Crystal & Theory & Remark & Result \\
\hline
isolated Co adatom on the single-layer Cu0.75Co0.25/Cu(111) surface alloy & transition-state theory on RPBE with PBEsol's prefactor & not checked against measurements; the added element's arrangement is assumed & adatom hop rate per path along the easy diffusion direction at 25 °C 730 s⁻¹; adatom hop rate per path along the easy diffusion direction at 100 °C 58000 s⁻¹; adatom hop rate per path along the easy diffusion direction at 250 °C 8.5e+06 s⁻¹; adatom hop rate per path along the easy diffusion direction at 400 °C 1.4e+08 s⁻¹ \\
one Ag atom adsorbed on the Ru(0001) slab with an applied equibiaxial tensile strain of 1.5% & transition-state theory on RPBE with r²SCAN+rVV10's prefactor & not checked against measurements; only a scale, as the barrier is under 3 kT & adatom hop rate per path along the easy diffusion direction at 25 °C 1.2e+11 s⁻¹; adatom hop rate per path along the easy diffusion direction at 100 °C 1.9e+11 s⁻¹; adatom hop rate per path along the easy diffusion direction at 250 °C 3.2e+11 s⁻¹; adatom hop rate per path along the easy diffusion direction at 400 °C 4.3e+11 s⁻¹ \\
single V atom adsorbed on Zn(0001) & transition-state theory on r²SCAN+rVV10 & this method missed its lab check on barriers; only a scale, as the barrier is under 3 kT & adatom hop rate per path along the easy diffusion direction at 400 °C 4e+11 s⁻¹ \\
isolated Pt adatom on strained Ni(111) (in-plane εxx = εyy = −1.5%) & transition-state theory on r²SCAN+rVV10 with RPBE's prefactor & not checked against measurements & adatom hop rate per path along the easy diffusion direction at 25 °C 2.9e+10 s⁻¹; adatom hop rate per path along the easy diffusion direction at 100 °C 6.3e+10 s⁻¹ \\
single cobalt adatom on Al(111) whose surface layer is a quarter Ti & transition-state theory on PBEsol with r²SCAN+rVV10's prefactor & not checked against measurements; the adatom is metastable, as it's lower once it enters or rearranges the surface; functionals disagree on its spin; the added element's arrangement is assumed & adatom hop rate per path along the easy diffusion direction at 25 °C 15 s⁻¹; adatom hop rate per path along the easy diffusion direction at 100 °C 2600 s⁻¹; adatom hop rate per path along the easy diffusion direction at 250 °C 940000 s⁻¹; adatom hop rate per path along the easy diffusion direction at 400 °C 2.4e+07 s⁻¹ \\
a single Na adatom on bare Ge(100), with buckled dimers (p(2×2)) & transition-state theory on PBEsol with r²SCAN+rVV10's prefactor & the same calculation in r2SCAN+rVV10 missed its lab check on barriers; it lies within the top layers, so is no ordinary adatom; only a scale, as the barrier is under 3 kT & adatom hop rate per path along the easy diffusion direction at 100 °C 1.1e+11 s⁻¹; adatom hop rate per path along the easy diffusion direction at 250 °C 2.5e+11 s⁻¹; adatom hop rate per path along the easy diffusion direction at 400 °C 3.9e+11 s⁻¹ \\
Hf/1T-SnS2 monolayer (single adatom) & transition-state theory on HSE06//r²SCAN+rVV10 & the same calculation in r2SCAN+rVV10 missed its lab check on barriers; the program warned about an electronic state; may depend on the cell and k-mesh; the prefactor is assumed, and may be tenfold off & adatom hop rate per path along the easy diffusion direction at 25 °C 210000 s⁻¹; adatom hop rate per path along the easy diffusion direction at 100 °C 8.3e+06 s⁻¹; adatom hop rate per path along the easy diffusion direction at 250 °C 6e+08 s⁻¹; adatom hop rate per path along the easy diffusion direction at 400 °C 6.9e+09 s⁻¹ \\
a single Sb adatom on bare Si(100), with buckled dimers (p(2×2)) & transition-state theory on PBEsol with r²SCAN+rVV10's prefactor & the same calculation in r2SCAN+rVV10 missed its lab check on barriers; the search for paths was incomplete; the adatom is metastable, as it's lower once it enters or rearranges the surface & adatom hop rate per path along the easy diffusion direction at 25 °C 8800 s⁻¹; adatom hop rate per path along the easy diffusion direction at 100 °C 410000 s⁻¹; adatom hop rate per path along the easy diffusion direction at 250 °C 3.3e+07 s⁻¹; adatom hop rate per path along the easy diffusion direction at 400 °C 3.7e+08 s⁻¹ \\
Ge/1T-HfS2 monolayer (single adatom) & transition-state theory on r²SCAN+rVV10 & this method missed its lab check on barriers; may depend on the cell and k-mesh & adatom hop rate per path along the easy diffusion direction at 25 °C 35000 s⁻¹; adatom hop rate per path along the easy diffusion direction at 100 °C 1.5e+06 s⁻¹; adatom hop rate per path along the easy diffusion direction at 250 °C 1e+08 s⁻¹; adatom hop rate per path along the easy diffusion direction at 400 °C 1.1e+09 s⁻¹ \\
single Au adatom on monolayer WS2 under 3% of biaxial tension & transition-state theory on HSE06//r²SCAN+rVV10 & the same calculation in r2SCAN+rVV10 missed its lab check on barriers; the prefactor is assumed, and may be tenfold off & adatom hop rate per path along the easy diffusion direction at 25 °C 1.8e+11 s⁻¹ \\
a single Co adatom on two layers of pseudomorphic Ru on Rh(111) & transition-state theory on RPBE with PBEsol's prefactor & not checked against measurements; the added element's arrangement is assumed & adatom hop rate per path along the easy diffusion direction at 25 °C 1.6e+08 s⁻¹; adatom hop rate per path along the easy diffusion direction at 100 °C 1.2e+09 s⁻¹; adatom hop rate per path along the easy diffusion direction at 250 °C 1.2e+10 s⁻¹; adatom hop rate per path along the easy diffusion direction at 400 °C 4.1e+10 s⁻¹ \\
isolated Ga adatom on clean, distorted cubic TaN(100) & transition-state theory on rev-vdW-DF2 & the same calculation in r2SCAN+rVV10 missed its lab check on barriers; a soft, vacancy-free slab, unlike the real crystal & adatom hop rate per path along the easy diffusion direction at 25 °C 5.4e+06 s⁻¹; adatom hop rate per path along the easy diffusion direction at 100 °C 6.8e+07 s⁻¹; adatom hop rate per path along the easy diffusion direction at 250 °C 1.2e+09 s⁻¹; adatom hop rate per path along the easy diffusion direction at 400 °C 5.9e+09 s⁻¹ \\